orthorhombic AgMg2AlSe4 (Pmn2_1) | r2SCAN+rVV10 | compression modulus: 55 GPa
orthorhombic silicon nitride imide (Cmc2_1) | derived from diffusion Monte Carlo on cohesion (with LDA's fixed nodes) and from the RPA on formation and cohesion (on r2SCAN's orbitals) | cohesive-energy deficit in the random-phase approximation (RPA): 0.22 eV per atom